Compound; Symmetry; Functional; E_form [eV/atom]
NaGdSe₂; R3̄m; r²SCAN; -1.96
InAlSe2; C2/c; MACE-MPA-0 (machine-learned potential); -0.69